- triclinic AuO6Tb3 [P-1, triclinic]: r²SCANh electronic permittivity 4.44, lowest optical vibration at Γ 77 cm⁻¹, highest vibration at Γ, with the longitudinal shift 697 cm⁻¹
- orthorhombic AsCdP [Pna2_1, orthorhombic]: DD-r²SCANH with spin-orbit coupling calculated band gap 1.89 eV
- Sn3O4 [P42/mbc]: DFT (r2SCAN) bulk modulus 65 GPa
- beta-FSY: r²SCAN+rVV10 energy of formation -3.33 eV per atom
- hexagonal CaHg3 [P6_3/mmc, hexagonal]: r²SCAN+rVV10 energy of formation -0.46 eV per atom [experiment: formation enthalpy -180 kJ/mol (298 K, Knudsen effusion mass spectrometry)]
- rhombohedral IrRbS2 [R-3m, rhombohedral], (0001) surface: r²SCAN+rVV10 surface energy 0.66 J/m²
- KPrSiSe4 [P21]: hybrid DFT (HSE06) (remark: 4f levels left out) calculated least direct gap 3.09 eV
- orthorhombic PdSbZr [Pnma, orthorhombic]: DFT (PBEsol) density 9.21 g/cm³, energy above competing phases -11 meV/atom, states at Fermi level 0.46 per eV per atom